{"compound": "NbTaCaO6", "space_group": "P-31c", "method": "r²SCAN", "cohesive energy including spin-orbit coupling [eV/atom]": 6.83}
{"compound": "LiCuPtO4", "space_group": "Imma", "method": "r²SCAN", "cohesive energy including spin-orbit coupling [eV/atom]": 4.19}
{"compound": "TaCaO2N", "space_group": "P21/c", "method": "r²SCAN", "cohesive energy including spin-orbit coupling [eV/atom]": 6.63}
{"compound": "MgTaRuIr", "space_group": "F-43m", "method": "r²SCAN", "cohesive energy including spin-orbit coupling [eV/atom]": 6.07}
{"compound": "PtLi5O4", "space_group": "P-1", "method": "r²SCAN", "cohesive energy including spin-orbit coupling [eV/atom]": 4.09}
{"compound": "TaLi5O5", "space_group": "C2/c", "method": "r²SCAN", "cohesive energy including spin-orbit coupling [eV/atom]": 5.18}
{"compound": "Mg3WO6", "space_group": "Pa-3", "method": "r²SCAN", "cohesive energy including spin-orbit coupling [eV/atom]": 5.68}
{"compound": "TaNa3F8", "space_group": "C2/c", "method": "r²SCAN", "cohesive energy including spin-orbit coupling [eV/atom]": 4.82}